Simulation summary

Calculations on the (10-11) facet of Fe3 Ga1 Ge2 Ti3 (P-62m) with r²SCAN yield a γ_surf of 2.03 J m-2.

Calculations on Sc6 Si1 (Pbcm) with r²SCAN (remark: the magnetic order is undecided) yield a magnetic moment of 0.46 μB/atom.